DFT results

We ran r2SCAN on cleavage fracture on a (100) plane decorated with Hf_Cu substitutional defects in copper (Cu) (Fm$\bar{3}$m, no. 225) (Hf coverage 3.92 atoms nm⁻² or 1 per 4 primitive 1×1 cells, no net cell charge, cleavage through a 1.79 Å interlayer gap) and found that its unrelaxed E$_{sep}$ (opening δ = 0.25 Å) is 0.253 J/m2, its unrelaxed E$_{sep}$ (opening δ = 0.45 Å) is 0.667 J/m2, its unrelaxed E$_{sep}$ (opening δ = 0.61 Å) is 1.044 J/m2, its unrelaxed E$_{sep}$ (opening δ = 0.65 Å) is 1.139 J/m2, its unrelaxed E$_{sep}$ (opening δ = 0.9 Å) is 1.712 J/m2 and its unrelaxed E$_{sep}$ (opening δ = 1.4 Å) is 2.602 J/m2.
When cleavage fracture on (110) planes in zirconium trialuminide (ZrAl$_3$) (I4/mmm, no. 139) (D0_23, cut dividing a single atomic plane's atoms between the two fracture surfaces, both Al-terminated) is calculated with r2SCAN (remark: r2SCAN probably overstates the clean faces' magnetism; this cut was chosen for its relaxed work, and a flat one may break fewer bonds), the unrelaxed E$_{sep}$ (opening δ = 1.05 Å) is 2.042 J/m2, the unrelaxed E$_{sep}$ (opening δ = 1.4 Å) is 2.649 J/m2, the unrelaxed E$_{sep}$ (opening δ = 1.9 Å) is 3.165 J/m2, the unrelaxed E$_{sep}$ (opening δ = 2.6 Å) is 3.487 J/m2, the unrelaxed E$_{sep}$ (opening δ = 3.6 Å) is 3.715 J/m2 and the unrelaxed cleavage energy at full separation is 3.815 J/m2.
We ran r2SCAN on cleavage fracture on a (111) plane decorated with Zr_Co substitutional defects in cobalt disilicide (CoSi$_2$) (Fm$\bar{3}$m, no. 225) (fluorite lattice, Zr sheet at 2.05 per nm² = 1 per 4 2D primitive cells, neutral cell, interplanar spacing at the cut 1.53 Å, Si termination on both cleaved faces) and found that its unrelaxed E$_{sep}$ (opening δ = 0.25 Å) is 0.365 J/m2, its unrelaxed E$_{sep}$ (opening δ = 0.45 Å) is 0.905 J/m2, its unrelaxed E$_{sep}$ (opening δ = 0.65 Å) is 1.448 J/m2, its unrelaxed E$_{sep}$ (opening δ = 0.9 Å) is 2.011 J/m2, its unrelaxed E$_{sep}$ (opening δ = 1.4 Å) is 2.671 J/m2 and its unrelaxed E$_{sep}$ (opening δ = 2.2 Å) is 2.994 J/m2.
We ran r2SCAN on cleavage fracture on a (100) plane decorated with Ni_Ti substitutional defects in titanium mononitride (TiN) (Fm$\bar{3}$m, no. 225) (2.79 Ni/nm² (1 per 4 in-plane primitive cells), charge-neutral cell, cleaved between planes 2.12 Å apart, Ti and N in the outermost layer of both faces) and found that its unrelaxed E$_{sep}$ (opening δ = 0.25 Å) is 0.447 J/m2, its unrelaxed E$_{sep}$ (opening δ = 0.38 Å) is 0.834 J/m2, its unrelaxed E$_{sep}$ (opening δ = 0.45 Å) is 1.049 J/m2, its unrelaxed E$_{sep}$ (opening δ = 0.65 Å) is 1.623 J/m2, its unrelaxed E$_{sep}$ (opening δ = 0.9 Å) is 2.215 J/m2 and its unrelaxed E$_{sep}$ (opening δ = 1.4 Å) is 2.912 J/m2.